Relaxed structures from a DFT study of the gas-phase protolysis ZrCl4 + CH3CH2OH → Zr(CH3CH2O)Cl3 + HCl

They can include metastable forms and fragments. Learned potentials proposed many of the starting structures.

A free molecule (2 C, 3 Cl, 5 H, 1 O and 1 Zr atoms, singlet), relaxed in ωB97X-D3(BJ):
12
pbc="F F F"
Zr 0.665 0.259 2.053
C -0.792 0.307 -1.651
H -1.73 0.491 -1.105
H -0.22 1.247 -1.686
H -1.044 0.015 -2.683
C 0.015 -0.79 -0.981
H 0.955 -0.983 -1.523
H -0.552 -1.735 -0.938
O 0.348 -0.426 0.348
Cl -0.5 -1.047 3.607
Cl -0.115 2.464 2.092
Cl 2.969 0.198 2.468

The reactants' complex (2 C, 4 Cl, 6 H, 1 O and 1 Zr atoms, singlet), relaxed in ωB97X-D3(BJ):
14
pbc="F F F"
Zr 0.482 0.768 2.068
Cl 2.717 0.354 1.507
Cl 0.798 2.036 3.998
Cl -0.858 -0.912 3.065
Cl -0.495 2.409 0.707
C -0.878 -0.33 -1.951
H -0.588 -0.2 -3.006
H -1.457 0.551 -1.636
H -1.523 -1.222 -1.889
C 0.363 -0.486 -1.097
H 1.003 0.405 -1.144
H 0.969 -1.358 -1.391
O 0.023 -0.629 0.302
H -0.554 -1.385 0.467
